Computed values

rhenium diboride (space group R$\bar{3}$m); r2SCAN; formation enthalpy: -0.4 eV/atom
SmAgUO$_{5}$ (space group C2/m); r2SCAN; formation enthalpy: -2.8 eV/atom
Ag$_{2}$ZrGa (space group Pmma); r2SCAN; formation enthalpy: -0.3 eV/atom
Ni$_{3}$RuSb$_{3}$ (space group Cmcm); r²SCAN+rVV10; formation enthalpy: -0.1 eV/atom
Y2FeS4 (space group Cmc21); r²SCAN+rVV10; formation enthalpy: -1.8 eV/atom
Fe$_{2}$B$_{3}$ (space group P2$_{1}$/m); r2SCAN; formation enthalpy: -0.2 eV/atom
Co3AlO6 (space group R3); r2SCAN; formation enthalpy: -1.8 eV/atom
FeIn$_{2}$Se$_{3}$S (space group R3m); r²SCAN+rVV10; formation enthalpy: -0.6 eV/atom
KV3Te3 (space group P21/m), no spin; r²SCAN+rVV10; formation enthalpy: -0.6 eV/atom
ScZr$_{8}$Co$_{9}$Ni$_{3}$Sn$_{9}$ (space group P31m); r2SCAN; formation enthalpy: -0.5 eV/atom
ZrNb$_{2}$CrFe$_{4}$ (space group R3m); r2SCAN; formation enthalpy: 0.0 eV/atom
LiZn2InTe4 (space group I-42m); HSE06; formation enthalpy: -0.7 eV/atom
Sr$_{2}$ZnCoO$_{4}$ (space group Cmc2$_{1}$); r²SCAN+U; formation enthalpy: -2.2 eV/atom
ErMnSi (space group Pnma); r2SCAN; formation enthalpy: -0.7 eV/atom
Sr5P2O2 (space group Ima2); r2SCAN; formation enthalpy: -2.0 eV/atom
Li16CuTi5Nb2Si8O39(O2) (space group P1); r2SCAN; formation enthalpy: -2.7 eV/atom